Calculated properties

r2SCAN+rVV10 run on tetragonal PdAg8 [I4/mmm], V_Ag^{×} center (next to 11 Ag and 1 Pd), 27-atom cell, Pd-rich finished: E_form = 1.1 eV
HSE06 run on tetragonal VSiSb (100) surface [P4/nmm], 7.0 Å film (remark: doubtful: it includes the strain energy of another functional's geometry) finished: specific surface energy = 1.4 J/m^2
OFR2 run on monoclinic Pt2S3Se [C2/m], two-dimensional crystal, 2 layers finished: me* = 0.50 m_e
r2SCAN run on orthorhombic Cd5ZnSe5Te [Pmm2], In_Cd center (site 5 of 5), 1 in 10 (remark: doubtful: the k-mesh, or the interpolation on it, may be too coarse) finished: average nearest-neighbor distance at the 4-coordinate dopant site = 2.740 angstrom
r2SCAN run on molybdic anhydride-II, Co_Mo center, 1 in 8 finished: net μ_spin per cell = 3 μB, largest local magnetic moment (spin contribution) = 1.010 μB
r2SCAN run on tetragonal Ti5Pt3 [P-4m2], V_Pt^{×} center (14-fold site), 32-atom cell finished: mean outward relaxation of the nearest neighbours around the defect = -0.016 angstrom, largest atomic shift in the host crystal = 0.141 angstrom
r2SCAN+D3(BJ) run on rhombohedral In2Ga6P7As [R3m], Sn_Ga center (site 5 of 6), 1 in 18 finished: substitution energy E_sub = 1.9 eV
LAK run on Sn3S2Se4, neutral Sn vacancy (next to 1 S and 5 Se) in a sheet, 27-atom cell (remark: doubtful) finished: E_vac − E_CBM = 4.8 eV